Calculated properties

crystal & symmetry & method & remark & result \\
\hline
Ca3Ag2Al7 & R-3m & r2SCAN & - & color coordinate L* 82; CIELAB a* 0.00; b* value 1; CIELAB chroma C* 1 \\
MnPt6Cu & P4/mmm, tetragonal & r2SCAN & - & Pt–Cu nearest-neighbor distance 2.73 Å; nearest-neighbour Pt–Pt distance 2.73 Å; Mn–Pt nearest-neighbor distance 2.75 Å \\
Ca2MgAl & P4/mmm & r2SCAN & - & volume-normalized absorption cross section of a small nanosphere in water (400–700 nm) 21 μm²/μm³; volume-normalized absorption cross section of a small nanosphere in water (700–1350 nm) 9.4 μm²/μm³ \\
Mg6Ag5Zn & P2/m, monoclinic & r2SCAN & - & mean Mg Bader volume 6.3 Å^3; mean Ag Bader volume 30.0 Å^3; mean Zn Bader volume 27.2 Å^3 \\
Mg2VSbO6 & R3, rhombohedral & r2SCAN & - & energy separation to the next valence band of the same spin 0.04 eV \\
Sr5Te4Se & I4/mmm, tetragonal & r2SCAN+SOC & - & spin-orbit-induced spin splitting in the valence band 0.00 meV; α (VB spin splitting) 0.00 eV Å; spin-orbit-induced spin splitting in the conduction band 0.00 meV; conduction band spin splitting parameter α_c 0.00 eV Å \\
Nb2MnFe3 & P63/mmc & r2SCAN & metallic, and in good metals electrons carry most of the heat & bulk modulus divided by modulus of rigidity 1.80; longitudinal elastic wave velocity (v_l) 5.89 km s⁻¹; sound velocity v_T (shear mode) 3.33 km s⁻¹; mean sound velocity v_m 3.70 km s⁻¹; Debye temperature 460 K; κ_min 1.2 W/m·K \\
SrAgGe2 & Pnma, orthorhombic & r2SCAN & - & plasma frequency 3.17 eV; rms Fermi velocity ⟨v_F²⟩^(1/2) 5.83 ×10⁵ m/s; product of electrical resistivity ρ and carrier mean free path λ 30.5 ×10⁻¹⁶ Ω m²; lowest plasma frequency ω_p 1.83 eV; ω_p,max 4.15 eV; resistivity × MFP along the best axis 18.5 ×10⁻¹⁶ Ω m² \\
Nd(S2O7)(HSO4) & P21/c & r2SCAN & - & mean Nd Bader volume 16.0 Å^3; mean H Bader volume 1.4 Å^3; mean S Bader volume 3.6 Å^3; mean O Bader volume 16.5 Å^3 \\
BaPd4In6 & P-6m2 & r2SCAN & - & imaginary dielectric function ε_2 (interband only) at 3 eV 8.0; imaginary dielectric function ε_2 (interband only) at 5 eV 5.2 \\
Ba2Sr4Bi3O2 & I4/mmm & r2SCAN+rVV10 & - & bulk modulus B 38 GPa \\
Y2PdSi2 & C2/m, monoclinic & r2SCAN & - & C11 174 GPa; C12 82.0 GPa; C13 66.0 GPa; C22 187 GPa; C23 56.6 GPa; C33 181 GPa \\
KBiMgS3 & P2_1/m, monoclinic & r2SCAN+rVV10 & - & E above hull 82 meV atom⁻¹; cohesive energy 3.54 eV atom⁻¹; ρ 3.63 g/cc; energy of formation including the spin-orbit interaction -1.065 eV atom⁻¹ \\
Ti4AlGeC2 & P-6m2, hexagonal & r2SCAN & - & unscreened intraband plasma energy 3.75 eV; lowest principal unscreened plasma frequency 2.90 eV; lowest bulk plasmon energy 17.12 eV; solar absorptance of an opaque sample 47 %; light transmittance τ_v of a 10 nm layer 28 %; width of the hyperbolic frequency range 0.00 eV \\
Sr3Pd2Pt7 & R-3m, rhombohedral & r2SCAN & - & C11 228 GPa; C12 104 GPa; C13 94.7 GPa; C33 242 GPa; C44 53.7 GPa; C14 9.0 GPa \\
BaCuAmSe3 & Cmcm & r2SCAN+rVV10 & - & total DOS at the Fermi energy calculated with SOC 0.66 per eV per atom \\